DFT results

LMBJ predicts that CsRbNa$_{2}$Cd$_{2}$O$_{4}$ (Cm) (remark: doubtful) has a hole mass (harmonic mean over directions) of 4.118 m_e.

DD-RSH-CAM gives MgSc$_{2}$O$_{4}$ (R3m) a computed smallest direct gap of 7.826 eV.

r2SCAN+D3(BJ) gives HfGe$_{2}$N$_{4}$ (I$\bar{4}$2d) a mean electronic relative permittivity of 6.541, a long-wavelength refractive index (mean over directions) of 2.558 and a birefringence (extraordinary less ordinary index) of -0.071.

DFT-r2SCAN predicts that Mg2Ga3AlO8 (R3m) (-1.5% biaxial strain in the (0001) plane) has a lowest optical phonon at the zone centre (negative if imaginary) of 126.2 cm⁻¹, a mean lattice thermal conductivity at 300 K of 21.26 W/(m K), a lattice thermal conductivity across the c axis at 300 K of 21.40 W/(m K), a lattice thermal conductivity along the c axis at 300 K of 21.00 W/(m K) and a mean lattice thermal conductivity at 300 K with a single isotope of each element of 21.47 W/(m K).

r2SCAN+rVV10 predicts that TaCu2Al (P4/mmm) (on the lattice of TaRh2Al) has a density of states within about 0.2 eV of the Fermi level of 0.464 states/eV per atom.

PBEsol+DMFT predicts that Ni$_{3}$PdAg (C2/c) has a largest lasting moment of a d shell in the paramagnet of 0.537 μB, a largest instantaneous moment of a d shell of 1.039 μB and a mass enhancement of the quasiparticles of 3.269.

DFT-r2SCAN gives InGa$_{3}$As$_{2}$Sb$_{2}$ (Amm2) a computed band gap of 0.00 eV.

PET-OMat-S (machine-learned potential) predicts that TaNbCo$_{2}$SiGe (I$\bar{4}$) has a bulk modulus of 193 GPa.

optB88-vdW gives TaWSiC$_{3}$ (P3m1) a volume of 12.5 Å³/atom.

rVV10 predicts that In$_{2}$Al$_{2}$NP$_{3}$ (Pmm2) (+3% uniaxial strain along [010]) has a lowest optical phonon at the zone centre (negative if imaginary) of 68.67 cm⁻¹.

EAM (force field) gives ZrNi$_{5}$ (Cmmm) (+1.6% uniaxial strain along [010]) (remark: without LO-TO splitting) a top optical phonon of 315 cm-1.

DFT-PBEsol predicts that Sr$_{2}$Mg$_{2}$SiGe (P4mm) (-1.5% uniaxial strain along [110]) has a lowest optical phonon at the zone centre (negative if imaginary) of 94.69 cm⁻¹.

HSE06+D3(BJ) gives VTe$_{2}$ (P6$_{3}$mc) a density of states within about 0.2 eV of the Fermi level of 0.385 states/eV per atom, a spin polarisation near the Fermi level of 44.50 % and a largest spin moment on one atom of 1.859 μB.

DFT-PBEsol gives Ba$_{3}$GeO (Imma) a volume of 29.7 Å³/atom.

DFT-HSE06 predicts that SrVNO$_{2}$ (Ima2) has an energy of formation of -2.15 eV/atom.

OFR2 gives Sc$_{2}$N (P6$_{3}$mc) a density of states within about 0.2 eV of the Fermi level of 0.727 states/eV per atom.

DFT-PBEsol gives Si4CGe3 (P3m1) a volume of 18.3 Å³/atom.

TM predicts that In3BN2P2 (P3m1) has an energy of formation of 0.07 eV/atom.

DFT-r2SCAN predicts that TaVTi4Ga2 (I4/mmm) has a density of states within about 0.2 eV of the Fermi level of 0.987 states/eV per atom, a spin polarisation near the Fermi level of -15.49 % and a largest spin moment on one atom of 2.005 μB.

SevenNet-l3i5 (machine-learned potential) predicts that antiperovskite La3InO (Pm-3m) has a longitudinal speed of sound in a polycrystal of 3.582 km/s, a transverse speed of sound in a polycrystal of 1.613 km/s and an elastic Debye temperature of 181.0 K.

DFT-HSE06 gives Ga$_{7}$P$_{2}$As$_{2}$Sb$_{3}$ (I$\bar{4}$m2) a computed band gap of 0.84 eV.

TPSS gives Ti$_{4}$O$_{2}$PSe (P$\bar{6}$m2) (remark: doubtful: it includes the strain energy of another functional's geometry) an energy of formation of -1.73 eV/atom.

DFT-r2SCAN predicts that B-Ta2O5 (C2/c) has a shortest distance from Ta to its first shell of neighbours of 1.837 Å and a longest distance from Ta to its first shell of neighbours of 2.154 Å.

DFT-HSE06 predicts that orthorhombic BaSi$_{2}$ (-1% uniaxial strain along [010]) has a computed band gap of 1.36 eV. Experiment gives unstrained BaSi2 (orthorhombic, BaSi2 type, Pnma) a band gap of 1.3 eV (300 K, indirect; one of two listed values).